Simulation summary

At the r2SCAN meta-GGA level, a Sn-for-Zr substitution in ZrTi2TaN4 [No. 10] (1 in 4) shows a density of states N(E) averaged over approximately EF ± 0.4 eV of 0.410 states/eV per atom.
At the OFR2 level, a neutral N interstitial in MgRhCu2 [P4/mmm] (32-atom cell) shows a density of states N(E) averaged over approximately EF ± 0.4 eV of 0.416 states/eV per atom.
At the r2SCAN meta-GGA level, Ca substituting for Ba in BaAg2Sb2 [Cmme] (1 in 6) shows a density of states N(E) averaged over approximately EF ± 0.4 eV of 0.282 states/eV per atom.
At the r2SCAN meta-GGA level, a neutral vacancy on the C sublattice (site 2 of 2) in Zr4AlC3 [No. 194] (48-atom cell) shows a density of states N(E) averaged over approximately EF ± 0.4 eV of 0.292 states/eV per atom.
According to HISS, neutral interstitial Cu in Co2AgCu2Al5 [No. 8] (30-atom cell) (remark: doubtful: the average over energy may be far from the value at the Fermi level itself, and can even change the other way) has a density of states N(E) averaged over approximately EF ± 0.4 eV of 0.210 states/eV per atom.
At the MS-PBEl level, Ti3Ir2CuGaAl2 [No. 38] shows a density of states N(E) averaged over approximately EF ± 0.4 eV of 0.487 states/eV per atom.
According to HISS, ordered Zr1.5Ti1.5Au [No. 25] has a density of states N(E) averaged over approximately EF ± 0.4 eV of 0.591 states/eV per atom.
At the GGA-PBEsol level, a neutral vacancy on the Ni sublattice (site 1 of 3) in WNi7 [No. 187] (24-atom cell) (remark: doubtful: the average over energy may be far from the value at the Fermi level itself, and can even change the other way) shows a density of states N(E) averaged over approximately EF ± 0.4 eV of 1.235 states/eV per atom.
At the GGA-PBEsol level, a neutral La interstitial in LaTiO3 [P-1] (30-atom cell) shows a density of states N(E) averaged over approximately EF ± 0.4 eV of 0.372 states/eV per atom.
According to BEEF-vdW, a neutral Fe-on-Ni antisite (site 2 of 3) in FeNi5B6 [Amm2] (36-atom cell) has a density of states N(E) averaged over approximately EF ± 0.4 eV of 0.393 states/eV per atom, a spin polarization ratio near the Fermi energy of -12.00 %, a total spin moment per cell of 4.144 μB and a maximum local spin moment of 1.058 μB.
According to HSEsol, neutral Ga on the Ba site in BaGa [No. 194] (24-atom cell) (remark: doubtful) has a density of states N(E) averaged over approximately EF ± 0.4 eV of 0.609 states/eV per atom.
According to r²SCAN+SOC, neutral interstitial Sr in Ba2Sr2Cu [No. 123] (30-atom cell) (remark: doubtful: the cell, or its vacuum, may be too small for this result) has a density of states N(E) averaged over approximately EF ± 0.4 eV of 1.207 states/eV per atom.
According to rSCAN, a Ga-for-Ge substitution in A15 Cr3Ge (1 in 8) has a density of states N(E) averaged over approximately EF ± 0.4 eV of 0.721 states/eV per atom.
According to DFT-LDA, a Cu-for-Pd substitution (13-fold site) in Pd6Al5 [No. 12] (1 in 18) has a density of states N(E) averaged over approximately EF ± 0.4 eV of 0.374 states/eV per atom.
At the HSE06 hybrid DFT level, Ag3SiTe4 [No. 31] shows a density of states N(E) averaged over approximately EF ± 0.4 eV of 0.467 states/eV per atom.
At the HISS level, Fe5Pt4Ni [No. 47] shows a density of states N(E) averaged over approximately EF ± 0.4 eV of 0.361 states/eV per atom, a spin polarization ratio near the Fermi energy of -44.69 % and a maximum local spin moment of 3.434 μB.
According to vdW-DF-C09, a Cd-for-Au substitution (site 1 of 3) in Sr2MgAu4In3 [No. 21] (1 in 12) has a density of states N(E) averaged over approximately EF ± 0.4 eV of 0.477 states/eV per atom.
At the r2SCAN meta-GGA level, a neutral vacancy on the Fe sublattice in FePd2Ni5 [No. 139] (32-atom cell) shows a density of states N(E) averaged over approximately EF ± 0.4 eV of 0.890 states/eV per atom, a spin polarization ratio near the Fermi energy of -61.24 %, a total spin moment per cell of 25.12 μB and a maximum local spin moment of 3.204 μB.
According to r2SCAN meta-GGA, SrMnNiAs2 [No. 119] has a density of states N(E) averaged over approximately EF ± 0.4 eV of 0.496 states/eV per atom, a spin polarization ratio near the Fermi energy of 55.36 % and a maximum local spin moment of 3.641 μB.
At the WC level, MnNi6Ga [No. 187] shows a density of states N(E) averaged over approximately EF ± 0.4 eV of 1.132 states/eV per atom, a spin polarization ratio near the Fermi energy of -3.05 % and a maximum local spin moment of 2.989 μB.
According to WC, a Nb-for-Mo substitution in MoNi5 [No. 216] (1 in 4) has a density of states N(E) averaged over approximately EF ± 0.4 eV of 0.941 states/eV per atom.
According to HSE06 hybrid DFT, the neutral O interstitial in MgIrP [No. 157] (27-atom cell) has a density of states N(E) averaged over approximately EF ± 0.4 eV of 0.170 states/eV per atom.
At the GGA-PBEsol level, a neutral vacancy on the In sublattice in La2Zn2In [No. 127] (30-atom cell) shows a density of states N(E) averaged over approximately EF ± 0.4 eV of 0.836 states/eV per atom.
According to TM, a S-for-C substitution (site 1 of 4) in Hf5ZrC4N2 [No. 156] (1 in 16) has a density of states N(E) averaged over approximately EF ± 0.4 eV of 0.199 states/eV per atom.